Computed values

Formula; System; Method; ⁶⁷Zn quadrupolar coupling constant C_Q [MHz]; EFG asymmetry parameter η; Voronoi spin population of the atom [electrons]; s-orbital spin population in the atom's PAW sphere [electrons]; p contribution to the site's PAW-sphere spin magnetisation [electrons]; Atomic d spin population ρ_d (PAW sphere) [electrons]
wurtzite ZnO; As_O center, charge 0, spin 1/2, about Cs symmetry, nucleus: Zn with 3 O at 1.96 to 1.98 Å and 1 As at 2.35 Å, 2.35 Å from the atom with the most spin; DFT-HSE06; 16.6; 0.73; 0.047; 0.002; 0.013; 0.015